Simulation summary

CoCuIn2 (P-6m2), at 3 GPa / revPBE / density of electronic states g(E) within roughly 0.2 eV on either side of the Fermi level 0.650 states/eV per atom / spin polarization near the Fermi level -25.38 % / maximum spin magnetic moment on a single atom 0.903 Bohr magnetons
GeSi<sub>4</sub>C<sub>4</sub>Sn (P3m1, no. 156) / LDA / density of electronic states g(E) within roughly 0.2 eV on either side of the Fermi level 0.096 states/eV per atom
HfVO<sub>4</sub> (Cmmm, no. 65), uniaxially strained by +0.8% along [100] / GGA-PBE / density of electronic states g(E) within roughly 0.2 eV on either side of the Fermi level 0.547 states/eV per atom / spin polarization near the Fermi level 100 % / maximum spin magnetic moment on a single atom 1.047 Bohr magnetons / E<sub>strained</sub> − E<sub>unstrained</sub> 0.941 meV per atom / applied uniaxial stress (σ > 0 for tension) 2.450 GPa
Ni3Cu3Sn2 (R3m), at 20 GPa / GGA-PBEsol / density of electronic states g(E) within roughly 0.2 eV on either side of the Fermi level 0.402 states/eV per atom
δ2-molybdenum mononitride / GGA-PBEsol / density of electronic states g(E) within roughly 0.2 eV on either side of the Fermi level 0.826 states/eV per atom / average band velocity magnitude at E<sub>F</sub> 3.613 10⁵ m/s
NbMo (Cmm2, no. 35) / GGA-PBEsol / density of electronic states g(E) within roughly 0.2 eV on either side of the Fermi level 0.631 states/eV per atom
GdRh (Pm-3m), at 4 GPa / LDA (remark: doubtful) / density of electronic states g(E) within roughly 0.2 eV on either side of the Fermi level 0.641 states/eV per atom / average band velocity magnitude at E<sub>F</sub> 4.236 10⁵ m/s
Pd2GeIn (C222), at 7.5 GPa / GGA-PBEsol / density of electronic states g(E) within roughly 0.2 eV on either side of the Fermi level 0.460 states/eV per atom / average band velocity magnitude at E<sub>F</sub> 6.036 10⁵ m/s